Calculated properties

r2SCAN+U predicts that Mn2Fe3W(PO4)6 (R3) has a bulk modulus B of 139 GPa.

r2SCAN+U gives Sr12Co5SnSi12O42 (P1) a bulk modulus B of 90 GPa.

r2SCAN gives NbW4 (R-3m) a bulk modulus B of 289 GPa.

r2SCAN+rVV10 predicts that Ag6ScF12 (R-3) has a bulk modulus B of 73 GPa.

r2SCAN+rVV10 gives RhMo7Se16 (P1) a bulk modulus B of 46 GPa.

r2SCAN+rVV10 gives laitakarite (Bi4Se3) a bulk modulus B of 38 GPa.

r2SCAN gives Nb3AuZn (P213) a bulk modulus B of 181 GPa.

r2SCAN+rVV10 gives WPd4 (R-3m) a bulk modulus B of 220 GPa.

r2SCAN gives LaMg2Pd (Cmcm) a bulk modulus B of 56 GPa.

r2SCAN gives VCrIr2 (P4/mmm) a bulk modulus B of 266 GPa.

r2SCAN predicts that CaMgAl3 (I-4m2) has a bulk modulus B of 55 GPa.

r2SCAN predicts that Pb2Mg(BO3)2 (C2/c) has a bulk modulus B of 70 GPa.